First-principles data

Q: What does optB86b-vdW on r²SCAN geometries give for a copper dopant on a carbon site in molybdenum hemicarbide in Pbcn, no. 60 (remark: not checked against measurements)?
A: The solution energy (against bulk Cu and diamond) is 4.57 eV.

Task: estimate the r²SCAN + spin-orbit coupling result for tetragonal tungsten silicide (remark: not checked against measurements).
Answer: electron-phonon coupling constant λ 0.0841, transport electron-phonon coupling constant λ_tr (along a) 0.0842, transport electron-phonon coupling constant λ_tr (along c) 0.0687 and logarithmic average phonon energy ω_log 26.1 meV

Task: estimate the r²SCAN on r²SCAN+rVV10 geometries result for a slab model of the monoclinic HfO2 (-111) surface (P21/c, free-standing, 6 cation layers) (adsorbate-free, 2 Al substituted for Hf and 1 O removed per 44 Å² cell, Al at the film center) (remark: not checked against measurements).
Answer: solution energy (taking up corundum and giving off monoclinic HfO2) 1.524 eV per Al and magnitude of the change on doping in the vacuum-level step 0.06 eV

Q: What does r²SCAN with a full core hole give for the mean spectrum of 8 random O atoms in a-InGaZnO4 (pristine structure from quench run 5, 1 eV line broadening, absolute energy scale set by the measured peak of ZnO) (remark: not checked against measurements; a learned potential made the glass)?
A: The peak cross-section of the O K-edge absorption (1st of 2 peaks) is 0.97 Mb and the peak cross-section of the O K-edge absorption (2nd of 2 peaks) is 0.83 Mb.

Q: What does rev-vdW-DF2 give for the H2 adsorbate on the Al termination of θ-CuAl2(001) with an existing adlayer of 8.2 CH3 per nm² (supercell area of 1.46 nm²) (remark: this method missed its lab check on clean surfaces)?
A: The adsorption energy (negative if bound) is -0.06 eV and the change in adsorption energy from the clean surface (positive if weaker) is -0.01 eV.

Q: What does HSE06 hybrid DFT give for hcp elemental magnesium (r2SCAN-relaxed structure)?
A: The product ρλ of resistivity and mean free path (constant mean free path, along a) is 10.7 ×10⁻¹⁶ Ω m², the product ρλ of resistivity and mean free path (constant mean free path, along c) is 9.33 ×10⁻¹⁶ Ω m² and the product ρλ of resistivity and mean free path (constant mean free path, from the conductivity's mean over directions) is 10.2 ×10⁻¹⁶ Ω m².

Q: What does RPBE//rev-vdW-DF2 give for the CHC + O → C2 + OH reaction with all species adsorbed on Mo(111) (remark: not checked against measurements)?
A: The reaction energy (each species adsorbed separately) is 0.08 eV.

Task: estimate the optB88-vdW//rev-vdW-DF2 result for a (10-10)-oriented dipalladium silicide surface in P-62m, no. 189 (outer planes as cut: Si/Pd/Pd2Si/Pd at depths of 0.0/0.4/1.9/3.4 Å) (remark: not checked against measurements).
Answer: surface energy (at mid-range chemical potentials) 1.79 J/m²

Q: What does DFT-LDA give for tetragonal HfO2 (P42/nmc) with cation sites 6.25% occupied by Al and O sites 1.56% vacant for compensation and 1.56% vacant uncompensated (no applied stress, one SQS realization with cell contents Hf30Al2O62) (remark: the same calculation in r2SCAN+rVV10 missed its lab check; the tetragonal cell is distorted, and is tetragonal only on average; the cell is held, and may deform if free)?
A: The mean static permittivity (at fixed strain) is 27.4, the lowest principal static permittivity (at fixed strain) is 21.1, the middle principal static permittivity (at fixed strain) is 29.6 and the highest principal static permittivity (at fixed strain) is 31.6.

Q: What does rev-vdW-DF2//r²SCAN+rVV10 give for the reaction SiH2I2 → SiH2I* + I* on bare TiN(100) (1.16 nm² cell) (remark: not checked against measurements)?
A: The reaction energy (from the separated reactants to the adsorbed products) is -2.09 eV.

Q: What does harmonic transition-state theory on rev-vdW-DF2 give for the RhF6 + Zn → RhF5 + ZnF reaction with all species adsorbed on Rh(111) (remark: this method missed its lab check on barriers; the path may rise further; only an estimate, as no saddle converged)?
A: The log10 of the backward rate constant in s⁻¹ (300 °C, per site at unit coverages) is -3.3.

Q: What does a mean-field microkinetic model on RPBE//rev-vdW-DF2 (worse than guessing on published processes) give for thermal ALD of ruthenium on the (0001) surface of ruthenium with a (MeCp)2Ru half-cycle followed by the (CH3)3CNH2 half-cycle (doses: 10 Pa for 2 s then 100 Pa for 10 s, with 5 s purges) (remark: this model missed its lab check; the model has no sink for the precursor's carbon, so any that stays limits growth; no growth of Ru; that may be false, as this functional puts deposition too far uphill)?
A: The net Ru growth per cycle (100 °C) is 0.00 atoms/nm² and the net Ru growth per cycle (200 °C) is 0.00 atoms/nm².

Task: estimate the ωB97M-V//ωB97X-D3(BJ) result for the gas-phase dissociative electron attachment e⁻ + RuMeF → RuMe + F⁻ (remark: not checked against measurements).
Answer: thermochemical threshold energy at 0 K 1.21 eV

Q: What does DD-PBE0 on HSE06 geometries give for an oxygen vacancy paired with a titanium dopant on a hafnium site in monoclinic hafnium(IV) oxide in P21/c, no. 14 (charge +1, spin 1/2, on the O site with 3 Hf at a mean 2.08 Å, about C1 symmetry, nucleus: O with 1 Ti at 1.96 Å and 2 Hf at 2.09 to 2.15 Å, 1.96 Å from the atom with the most spin)?
A: The isotropic ¹⁷O hyperfine coupling a is 4.84 MHz, the axial ¹⁷O hyperfine coupling b (A∥ = a + 2b) is -1.80 MHz, the quadrupole coupling eQVzz/h of ¹⁷O is -1.29 MHz and the net spin on the atom (in its Voronoi cell) is 0.000 electrons.

Q: What does ωB97M-V without VV10//ωB97X-D3(BJ) give for gaseous SiMe(OSiH3) (name: methyl(siloxo)silicon)?
A: The dipole moment is 0.52 D.

Task: estimate the transition-state theory on r²SCAN+rVV10 result for tetrakis(dimethylamido)titanium adsorbed on amorphous SiO2 with a methylated surface, used as a model of SiOCH, having 2.8 Si-CH3 and 1.4 OH per square nanometer (surface cell area 1.45 nm²) (remark: not checked against measurements; one patch of a glass that a learned potential made; the slab may have a lower form).
Answer: Arrhenius activation energy of molecular desorption (250 °C) 0.87 eV, log10 of the prefactor of molecular desorption in s⁻¹ (250 °C) 19.4, log10 of the rate constant of molecular desorption in s⁻¹ (150 °C) 9.0, log10 of the rate constant of molecular desorption in s⁻¹ (250 °C) 11.0 and log10 of the rate constant of molecular desorption in s⁻¹ (350 °C) 12.3

Q: What does r²SCAN on HSE06 geometries give for interstitial Si in β-Si3N4 in P63/m (charge -3, spin 1/2, about C3h symmetry, nucleus: Si with 3 Si at 2.34 Å, part of the defect and with the most spin) (remark: the isotropic part lacks core polarization)?
A: The isotropic ²⁹Si hyperfine coupling a is -72.2 MHz and the axial ²⁹Si hyperfine coupling b (A∥ = a + 2b) is -72.4 MHz.

Q: What does a collision-limit estimate on ωB97M(2)//PBE0-D3(BJ) give for the gas-phase reaction WCl5(AsH3) → WCl5 + AsH3 (remark: not checked against measurements; spin-orbit coupling is treated only roughly)?
A: The log10 of an upper bound on the high-pressure rate constant in s⁻¹ (200 °C) is 10.9, the log10 of an upper bound on the high-pressure rate constant in s⁻¹ (300 °C) is 11.9 and the log10 of an upper bound on the high-pressure rate constant in s⁻¹ (400 °C) is 12.6.

Q: What does B3LYP-D4/C-PCM give for the second transition state in the aqueous oxidation of the Ga-As bond of GaCl2(H2O)-AsH2 (a cluster model of GaAs) by H2O2 (3 further explicit waters, etchant at 1 mol/L, multistep oxidation; at this point: Ga-As breaks)?
A: The Ga-As distance (bond to the leaving group) is 3.168 Å and the magnitude of the imaginary frequency is 45 cm-1.

Task: estimate the scalar-relativistic r²SCAN result for a single gas-phase pair of neutral C and Y atoms (positive sign corresponds to δ+ on Y, lowest electronic state obtained).
Answer: dipole moment (0.125 Å apart) 0.59 D, dipole moment (0.15 Å apart) 0.47 D, dipole moment (0.2 Å apart) 0.41 D, dipole moment (0.25 Å apart) 0.49 D, dipole moment (0.3 Å apart) 0.05 D and dipole moment (0.35 Å apart) 0.11 D

Task: estimate the RPBE//rev-vdW-DF2 result for the reaction N2H4* + O* → NH2NH* + OH* on W(110) (remark: the barrier may be too low, as DFT didn't follow the whole path).
Answer: activation barrier from the separately adsorbed reactants 0.63 eV

Q: What does optB88-vdW//rev-vdW-DF2 give for an adsorbed Ir atom on I-covered Ir(111) (I coverage 5.8 nm⁻²) (supercell area of 1.03 nm²) (remark: the same calculation in rev-vdW-DF2 missed its lab check on clean surfaces)?
A: The formation energy (against Ir(s)) is 0.72 eV and the change in adsorption energy from the clean surface (positive if weaker) is -1.02 eV.

Q: What does B2GP-PLYP-D3(BJ)//ωB97X-D3(BJ) give for the gas-phase dissociative ionization e⁻ + CaBr → Ca + Br⁺ + 2 e⁻ (remark: not checked against measurements)?
A: The thermochemical threshold energy at 0 K is 15.22 eV.

Q: What does HSE06 (relaxed in HSE06) give for an O vacancy in amorphous In-Ga-Zn oxide (In:Ga:Zn = 2:3:1) (32 sampled sites that can trap electrons, Fermi level at the conduction band minimum) (remark: a learned potential made the glass; not checked against measurements)?
A: The share of sites whose stable charge is +2 is 50 % and the share of sites whose stable charge is 0 is 50 %.